Computed values

HSE06 with spin-orbit coupling run on Y2TeSe2 [Pnma] finished: bandgap calculated using HSE06 with SOC = 0.69 eV, signed inversion gap at the HSE06 level (positive if normal, negative if inverted) = 0.92 eV, HSE06 topological band gap = 0.00 eV
HSE06 with spin-orbit coupling run on KCuSe2 [Pmmm] finished: bandgap calculated using HSE06 with SOC = 0.00 eV, HSE06 topological band gap = 0.00 eV
HSE06 with spin-orbit coupling run on half-Heusler ThNiSn finished: bandgap calculated using HSE06 with SOC = 0.20 eV, signed inversion gap at the HSE06 level (positive if normal, negative if inverted) = 0.27 eV
HSE06 with spin-orbit coupling run on Hg2CdTe2S [Cmc21] finished: bandgap calculated using HSE06 with SOC = 0.46 eV
HSE06 with spin-orbit coupling run on BiInSeS2 [Pnma] finished: bandgap calculated using HSE06 with SOC = 1.43 eV, signed inversion gap at the HSE06 level (positive if normal, negative if inverted) = 1.64 eV, HSE06 topological band gap = 0.00 eV
HSE06 with spin-orbit coupling run on GeSiTe3 [P-31m] finished: bandgap calculated using HSE06 with SOC = 0.00 eV, HSE06 topological band gap = 0.00 eV
HSE06 with spin-orbit coupling run on In4Bi3As [P-43m] finished: bandgap calculated using HSE06 with SOC = 0.00 eV, signed inversion gap at the HSE06 level (positive if normal, negative if inverted) = -1.72 eV
HSE06 with spin-orbit coupling run on CsCl-type CsBr finished: bandgap calculated using HSE06 with SOC = 5.39 eV, HSE06 topological band gap = 0.00 eV
HSE06 with spin-orbit coupling run on CaSbS2F [P4/nmm] finished: bandgap calculated using HSE06 with SOC = 0.15 eV, HSE06 topological band gap = 0.00 eV
HSE06 with spin-orbit coupling run on Bi3InS6 [R3m] finished: bandgap calculated using HSE06 with SOC = 0.81 eV